[transition-state theory on r²SCAN+rVV10] amorphous SiO2 with one OH group to six Si (modelled as Si36O75H6), reaction Si-O + HF → Si-F + H-O of one molecule with one Si-O bond, at one 1.62 Å bond picked as typical, with the attacked Si bonded to 4 O, and the leaving O to 2 Si at an angle of 131° to the bond (remark: not checked against measurements; the glass is a bond-switching model; may be several orders of magnitude too high; the attacked bond doesn't fully break; no tunnelling or back reaction): log10 of the first-order rate constant in s⁻¹ at 25 °C for a molecule adjacent to the bond = 1.8, log10 of the number of reactions per bond per second at 25 °C when equilibrated with the gas at 1 bar = -9.5
[harmonic transition-state theory on RPBE//rev-vdW-DF2] elementary step *Al(acac)(CH3) → *Al(CH3) + *acac on Al3Sc(111) (Al/Sc-terminated), acac: acetylacetonate (remark: DFT didn't follow the whole path): log10 k_fwd (s⁻¹) at 200 °C = 6.7, log10 k_fwd (s⁻¹) at 300 °C = 7.7, log10 k_fwd (s⁻¹) at 400 °C = 8.4, 300 °C reverse rate constant per site at unit coverages, log10(k/s⁻¹) = 4.9
[HSE06 + one-dimensional multiphonon theory] wurtzite GaN, pair made of a Ga monovacancy and a F dopant on a N site, total magnetic moment 2 μB for q = +1 and 1 μB for q = 0 (remark: the spin is unsure; the carrier changes its orbital on the way; such values missed their lab check badly, and real capture can be far faster): hole capture cross-section σ_p at 300 K via direct multiphonon emission, defect charge q = 0 before capture = 1.1e-17 cm², hole capture cross-section σ_p at 150 K via direct multiphonon emission, defect charge q = 0 before capture = 8e-18 cm², hole capture cross-section σ_p at 450 K via direct multiphonon emission, defect charge q = 0 before capture = 1.8e-17 cm², nonradiative hole capture coefficient at 300 K, direct multiphonon emission, for a centre initially in charge state 0 = 1.1e-10 cm³/s, thermal activation energy of σ_p near 300 K, hole capture by the defect in charge state 0 = 0.02 eV
[rev-vdW-DF2//r²SCAN+rVV10] SiH2Cl2 adsorbed on bare rutile TiO2(110), coverage 0.87 per nm², reacted: split into SiHCl2 (on O and Ti) and H (on O), 1 Si-H bond opened (remark: not checked against measurements; electrons probably enter the slab's conduction band, so it's sensitive to the cell and method; depends on the slab's thickness; other products may be lower): energy change on reactive adsorption of the gas-phase molecule (negative if exothermic) = -1.61 eV